Relaxed structures from a DFT study of N2H4 adsorbed on bare β-Si3N4(0001)

They can include metastable forms and reference structures, such as a clean host or a free molecule. Learned potentials proposed many of the starting structures, and made any amorphous part.

A slab (H22N62Si45), relaxed in r2SCAN+rVV10 with the first 60 atoms held:
129
Lattice="13.1581 0 0 -6.5791 11.3953 0 0 0 24" pbc="T T F"
H 10.907 0.976 5
H 6.859 1.361 5
H 1.971 1.461 5
H 4.328 4.775 5
H 0.28 5.159 5
H 8.55 5.26 5
H -2.251 8.573 5
H 6.859 8.957 5
H 1.971 9.058 5
H 4.546 1.866 5.36
H -0.657 2.727 5.36
H 9.268 3.005 5.359
H -2.033 5.664 5.36
H 5.922 6.525 5.36
H 2.689 6.803 5.359
H 4.546 9.463 5.36
H -0.657 10.323 5.36
H -3.89 10.602 5.359
N 8.772 0 6.197
Si 10.487 0.212 6.197
Si 7.731 1.379 6.197
Si 1.52 2.207 6.197
N -0.203 2.392 6.197
N 4.609 2.426 6.197
N 8.752 2.779 6.197
N 2.193 3.798 6.197
Si 3.908 4.011 6.197
Si 1.152 5.177 6.197
Si 8.099 6.006 6.197
N -1.97 6.225 6.197
N 6.376 6.191 6.197
N 2.173 6.577 6.197
N -4.386 7.597 6.197
Si -2.672 7.809 6.197
Si 7.731 8.975 6.197
Si 1.52 9.804 6.197
N -0.203 9.989 6.197
N 4.609 10.023 6.197
N -4.406 10.375 6.197
N 4.386 0 7.649
N 10.985 1.02 7.649
N 1.97 1.372 7.649
N 6.782 1.406 7.649
Si 5.059 1.591 7.649
Si -1.152 2.42 7.649
Si 9.251 3.586 7.649
N -2.193 3.799 7.649
N 4.406 4.818 7.649
N 0.203 5.205 7.649
N 8.549 5.171 7.649
Si -1.52 5.389 7.649
Si 5.427 6.218 7.649
Si 2.672 7.384 7.649
N 4.386 7.597 7.649
N -2.173 8.617 7.649
N 1.97 8.969 7.649
N 6.782 9.003 7.649
Si 5.059 9.188 7.649
Si -1.152 10.017 7.649
Si -3.908 11.183 7.649
Si 10.493 0.187 9.07
Si 7.739 1.412 9.1
Si 1.483 2.207 9.072
N -0.235 2.36 9.114
N 4.637 2.42 9.107
N 8.739 2.821 9.114
N 2.188 3.799 9.121
Si 3.913 3.987 9.065
Si 1.164 5.206 9.073
Si 8.073 6.003 9.075
N -1.923 6.217 9.114
N 6.347 6.154 9.114
N 2.161 6.618 9.114
N -4.382 7.598 9.118
Si -2.653 7.783 9.074
Si 7.748 9 9.071
Si 1.487 9.808 9.069
N -0.238 9.952 9.118
N 4.652 10.014 9.111
N -4.423 10.421 9.116
N 2.186 11.393 9.117
N 10.898 1.032 10.535
N 4.313 4.833 10.537
N 0.231 5.129 10.544
N 8.612 5.239 10.541
N 6.819 8.915 10.543
N 2.013 9.03 10.539
N 4.379 0.001 10.603
N 6.804 1.344 10.556
N 2.014 1.442 10.55
Si 5.082 1.578 10.603
Si -1.186 2.405 10.633
N 10.96 3.796 10.59
Si -1.507 5.369 10.634
Si 5.407 6.207 10.634
Si 2.673 7.412 10.634
N 4.388 7.598 10.593
N -2.253 8.626 10.555
Si 5.085 9.18 10.635
Si -1.172 10.007 10.64
Si -3.917 11.208 10.639
Si 9.24 3.587 10.654
Si 1.311 2.359 11.791
Si 3.833 3.791 11.774
Si 1.359 5.276 11.794
Si 7.91 6.137 11.789
Si -2.714 7.558 11.79
Si -5.203 9.055 11.791
Si 1.359 9.978 11.778
Si 3.86 11.368 11.773
Si 7.813 1.493 11.961
N -0.266 2.376 12.045
N 4.602 2.404 12.016
N 8.701 2.849 12.042
N -1.929 6.189 12.044
N 6.329 6.154 12.041
N 2.189 6.62 12.04
N -0.229 10.001 12.046
N 4.664 10.005 12.032
N -4.399 10.415 12.043
N 8.79 0.003 12.246
N 2.17 3.804 12.261
N 8.767 7.586 12.259
H 5.811 1.876 13.221
H 6.346 0.338 13.442
N 6.676 1.314 13.402
H 7.765 2.566 14.471
N 7.275 1.694 14.673
H 8.015 1.014 14.838

A slab (H22N62Si45), relaxed in r2SCAN+rVV10 with the first 60 atoms held:
129
Lattice="13.1581 0 0 -6.5791 11.3953 0 0 0 24" pbc="T T F"
H 10.907 0.976 5
H 6.859 1.361 5
H 1.971 1.461 5
H 4.328 4.775 5
H 0.28 5.159 5
H 8.55 5.26 5
H -2.251 8.573 5
H 6.859 8.957 5
H 1.971 9.058 5
H 4.546 1.866 5.36
H -0.657 2.727 5.36
H 9.268 3.005 5.359
H -2.033 5.664 5.36
H 5.922 6.525 5.36
H 2.689 6.803 5.359
H 4.546 9.463 5.36
H -0.657 10.323 5.36
H -3.89 10.602 5.359
N 8.772 0 6.197
Si 10.487 0.212 6.197
Si 7.731 1.379 6.197
Si 1.52 2.207 6.197
N -0.203 2.392 6.197
N 4.609 2.426 6.197
N 8.752 2.779 6.197
N 2.193 3.798 6.197
Si 3.908 4.011 6.197
Si 1.152 5.177 6.197
Si 8.099 6.006 6.197
N -1.97 6.225 6.197
N 6.376 6.191 6.197
N 2.173 6.577 6.197
N -4.386 7.597 6.197
Si -2.672 7.809 6.197
Si 7.731 8.975 6.197
Si 1.52 9.804 6.197
N -0.203 9.989 6.197
N 4.609 10.023 6.197
N -4.406 10.375 6.197
N 4.386 0 7.649
N 10.985 1.02 7.649
N 1.97 1.372 7.649
N 6.782 1.406 7.649
Si 5.059 1.591 7.649
Si -1.152 2.42 7.649
Si 9.251 3.586 7.649
N -2.193 3.799 7.649
N 4.406 4.818 7.649
N 0.203 5.205 7.649
N 8.549 5.171 7.649
Si -1.52 5.389 7.649
Si 5.427 6.218 7.649
Si 2.672 7.384 7.649
N 4.386 7.597 7.649
N -2.173 8.617 7.649
N 1.97 8.969 7.649
N 6.782 9.003 7.649
Si 5.059 9.188 7.649
Si -1.152 10.017 7.649
Si -3.908 11.183 7.649
Si 10.492 0.187 9.071
Si 7.738 1.411 9.103
Si 1.483 2.207 9.072
N -0.235 2.36 9.114
N 4.637 2.42 9.107
N 8.738 2.821 9.114
N 2.188 3.799 9.122
Si 3.913 3.988 9.064
Si 1.164 5.207 9.073
Si 8.073 6.004 9.074
N -1.923 6.218 9.114
N 6.347 6.154 9.115
N 2.162 6.618 9.114
N -4.382 7.598 9.117
Si -2.653 7.783 9.074
Si 7.748 9 9.071
Si 1.487 9.807 9.07
N -0.238 9.953 9.118
N 4.652 10.014 9.111
N -4.424 10.421 9.115
N 2.185 11.393 9.116
N 10.899 1.032 10.536
N 4.315 4.831 10.538
N 0.231 5.131 10.544
N 8.613 5.24 10.54
N 6.819 8.914 10.543
N 2.012 9.029 10.541
N 4.378 0 10.6
N 6.805 1.346 10.565
N 2.015 1.443 10.55
Si 5.083 1.575 10.599
Si -1.187 2.404 10.633
N 10.962 3.797 10.588
Si -1.506 5.37 10.634
Si 5.408 6.207 10.635
Si 2.674 7.413 10.635
N 4.389 7.597 10.594
N -2.255 8.627 10.554
Si 5.085 9.181 10.636
Si -1.17 10.007 10.641
Si -3.917 11.208 10.638
Si 9.242 3.589 10.652
Si 1.309 2.358 11.79
Si 3.83 3.792 11.772
Si 1.358 5.276 11.795
Si 7.911 6.139 11.787
Si -2.713 7.56 11.791
Si -5.204 9.056 11.791
Si 1.355 9.978 11.781
Si 3.861 11.368 11.777
Si 7.822 1.49 11.968
N -0.267 2.378 12.045
N 4.596 2.402 12.015
N 8.705 2.852 12.04
N 6.33 6.149 12.043
N -1.929 6.189 12.044
N 2.194 6.617 12.041
N -0.232 10 12.046
N 4.667 10.007 12.033
N -4.4 10.418 12.044
N 8.789 0.003 12.235
N 2.169 3.803 12.263
N 8.767 7.587 12.259
H 5.77 1.849 13.088
N 6.678 1.405 13.417
H 6.475 0.424 13.628
H 7.873 2.777 14.194
N 7.261 2.054 14.576
H 6.503 2.522 15.063

A slab (H22N62Si45), relaxed in r2SCAN+rVV10 with the first 60 atoms held:
129
Lattice="13.1581 0 0 -6.5791 11.3953 0 0 0 24" pbc="T T F"
H 10.907 0.976 5
H 6.859 1.361 5
H 1.971 1.461 5
H 4.328 4.775 5
H 0.28 5.159 5
H 8.55 5.26 5
H -2.251 8.573 5
H 6.859 8.957 5
H 1.971 9.058 5
H 4.546 1.866 5.36
H -0.657 2.727 5.36
H 9.268 3.005 5.359
H -2.033 5.664 5.36
H 5.922 6.525 5.36
H 2.689 6.803 5.359
H 4.546 9.463 5.36
H -0.657 10.323 5.36
H -3.89 10.602 5.359
N 8.772 0 6.197
Si 10.487 0.212 6.197
Si 7.731 1.379 6.197
Si 1.52 2.207 6.197
N -0.203 2.392 6.197
N 4.609 2.426 6.197
N 8.752 2.779 6.197
N 2.193 3.798 6.197
Si 3.908 4.011 6.197
Si 1.152 5.177 6.197
Si 8.099 6.006 6.197
N -1.97 6.225 6.197
N 6.376 6.191 6.197
N 2.173 6.577 6.197
N -4.386 7.597 6.197
Si -2.672 7.809 6.197
Si 7.731 8.975 6.197
Si 1.52 9.804 6.197
N -0.203 9.989 6.197
N 4.609 10.023 6.197
N -4.406 10.375 6.197
N 4.386 0 7.649
N 10.985 1.02 7.649
N 1.97 1.372 7.649
N 6.782 1.406 7.649
Si 5.059 1.591 7.649
Si -1.152 2.42 7.649
Si 9.251 3.586 7.649
N -2.193 3.799 7.649
N 4.406 4.818 7.649
N 0.203 5.205 7.649
N 8.549 5.171 7.649
Si -1.52 5.389 7.649
Si 5.427 6.218 7.649
Si 2.672 7.384 7.649
N 4.386 7.597 7.649
N -2.173 8.617 7.649
N 1.97 8.969 7.649
N 6.782 9.003 7.649
Si 5.059 9.188 7.649
Si -1.152 10.017 7.649
Si -3.908 11.183 7.649
N 8.774 -0.001 9.114
Si 10.502 0.186 9.073
Si 7.743 1.403 9.073
Si 1.496 2.216 9.072
N -0.231 2.359 9.111
N 4.654 2.418 9.111
N 8.735 2.823 9.114
N 2.198 3.807 9.119
Si 3.935 3.989 9.112
Si 1.171 5.201 9.069
Si 8.073 6.012 9.064
N -1.929 6.213 9.114
N 6.352 6.167 9.112
N 2.158 6.624 9.115
N -4.385 7.601 9.121
Si -2.653 7.782 9.072
Si 7.747 9.008 9.072
Si 1.489 9.806 9.07
N -0.231 9.951 9.111
N 4.658 10.015 9.117
N -4.422 10.419 9.114
N 10.895 1.032 10.547
N 6.81 1.313 10.536
N 2.027 1.443 10.537
N 0.234 5.13 10.538
N 8.61 5.244 10.535
N -2.25 8.626 10.542
N 2.023 9.043 10.548
Si 5.063 1.587 10.642
Si -1.165 2.403 10.637
Si 9.25 3.608 10.635
N 10.964 3.794 10.595
N 4.344 4.824 10.585
Si -1.496 5.371 10.634
Si 5.4 6.203 10.611
Si 2.667 7.414 10.629
N 4.387 7.601 10.608
N 6.821 8.927 10.553
Si 5.085 9.182 10.641
Si -1.174 10.01 10.63
Si -3.904 11.221 10.631
N -2.193 11.39 10.577
Si 7.933 1.476 11.788
Si 1.35 2.376 11.781
Si 1.381 5.231 11.78
Si 7.955 6.186 11.768
Si -2.683 7.58 11.795
Si -5.189 9.084 11.79
Si 1.323 9.966 11.787
Si 3.863 11.373 11.792
N -0.234 2.364 12.03
N 4.684 2.405 12.03
N 8.734 2.84 12.041
Si 3.971 3.861 11.995
N -1.942 6.186 12.041
N 6.369 6.209 12.022
N 2.156 6.62 12.026
N -0.255 9.966 12.041
N 4.638 9.995 12.047
N -4.386 10.439 12.045
N 8.763 0.011 12.258
N 2.199 3.795 12.252
N -4.365 7.617 12.262
H 5.501 5.236 13.078
N 4.635 4.758 13.473
H 3.279 6.222 13.515
H 4.916 4.01 14.106
N 3.838 5.716 14.219
H 4.499 6.389 14.597

A slab (H22N62Si45), relaxed in r2SCAN+rVV10 with the first 60 atoms held:
129
Lattice="13.1581 0 0 -6.5791 11.3953 0 0 0 24" pbc="T T F"
H 10.907 0.976 5
H 6.859 1.361 5
H 1.971 1.461 5
H 4.328 4.775 5
H 0.28 5.159 5
H 8.55 5.26 5
H -2.251 8.573 5
H 6.859 8.957 5
H 1.971 9.058 5
H 4.546 1.866 5.36
H -0.657 2.727 5.36
H 9.268 3.005 5.359
H -2.033 5.664 5.36
H 5.922 6.525 5.36
H 2.689 6.803 5.359
H 4.546 9.463 5.36
H -0.657 10.323 5.36
H -3.89 10.602 5.359
N 8.772 0 6.197
Si 10.487 0.212 6.197
Si 7.731 1.379 6.197
Si 1.52 2.207 6.197
N -0.203 2.392 6.197
N 4.609 2.426 6.197
N 8.752 2.779 6.197
N 2.193 3.798 6.197
Si 3.908 4.011 6.197
Si 1.152 5.177 6.197
Si 8.099 6.006 6.197
N -1.97 6.225 6.197
N 6.376 6.191 6.197
N 2.173 6.577 6.197
N -4.386 7.597 6.197
Si -2.672 7.809 6.197
Si 7.731 8.975 6.197
Si 1.52 9.804 6.197
N -0.203 9.989 6.197
N 4.609 10.023 6.197
N -4.406 10.375 6.197
N 4.386 0 7.649
N 10.985 1.02 7.649
N 1.97 1.372 7.649
N 6.782 1.406 7.649
Si 5.059 1.591 7.649
Si -1.152 2.42 7.649
Si 9.251 3.586 7.649
N -2.193 3.799 7.649
N 4.406 4.818 7.649
N 0.203 5.205 7.649
N 8.549 5.171 7.649
Si -1.52 5.389 7.649
Si 5.427 6.218 7.649
Si 2.672 7.384 7.649
N 4.386 7.597 7.649
N -2.173 8.617 7.649
N 1.97 8.969 7.649
N 6.782 9.003 7.649
Si 5.059 9.188 7.649
Si -1.152 10.017 7.649
Si -3.908 11.183 7.649
Si 10.502 0.19 9.073
Si 7.748 1.404 9.07
Si 1.487 2.194 9.112
N -0.233 2.357 9.111
N 4.657 2.415 9.115
N 8.733 2.821 9.111
N 2.198 3.79 9.12
Si 3.919 3.982 9.07
Si 1.17 5.193 9.071
Si 8.065 6.004 9.072
N -1.924 6.217 9.114
N 6.345 6.16 9.114
N 2.159 6.617 9.111
N -4.383 7.595 9.121
Si -2.652 7.779 9.072
Si 7.748 8.995 9.064
Si 1.489 9.804 9.072
N -0.235 9.951 9.117
N 4.656 10.016 9.114
N -4.414 10.407 9.112
N 2.191 11.394 9.114
N 10.889 1.043 10.536
N 6.82 1.324 10.548
N 4.326 4.829 10.539
N 0.236 5.12 10.537
N 8.596 5.232 10.542
N 6.816 8.914 10.535
N 2.025 9.041 10.547
N 2.005 1.423 10.585
Si 5.087 1.58 10.629
Si -1.157 2.418 10.642
Si 9.256 3.609 10.63
N 10.961 3.801 10.577
Si -1.489 5.367 10.631
Si 5.4 6.207 10.634
Si 2.663 7.405 10.637
N 4.382 7.6 10.596
N -2.259 8.622 10.553
Si 5.078 9.177 10.635
Si -1.169 9.997 10.641
Si -3.907 11.214 10.611
N -2.19 11.392 10.608
Si 7.969 1.468 11.787
Si 3.839 3.786 11.781
Si 1.383 5.24 11.781
Si 7.906 6.13 11.795
Si -2.697 7.548 11.79
Si -5.199 9.009 11.768
Si 1.339 9.96 11.792
Si 3.891 11.384 11.788
Si 1.358 2.228 11.995
N -0.259 2.337 12.03
N 4.654 2.42 12.027
N 8.758 2.835 12.041
N -1.925 6.175 12.045
N 6.328 6.186 12.042
N 2.164 6.617 12.03
N -0.242 9.977 12.047
N 4.671 10.008 12.041
N -4.387 10.373 12.022
N 8.786 0.002 12.258
N 2.187 3.796 12.252
N 8.779 7.568 12.262
H 1.789 0.217 13.078
N 1.805 1.204 13.474
H 3.749 1.644 13.514
H 1.016 1.334 14.104
N 3.032 1.421 14.222
H 3.284 0.515 14.607
